First-principles data

[DFT-PBEsol] PbGe7 [P3m1], neutral Ge monovacancy (site 2 of 7), supercell of 32 atoms: mean outward shift of the defect site's first shell of neighbours = -0.429 Å, largest shift of a host atom = 0.465 Å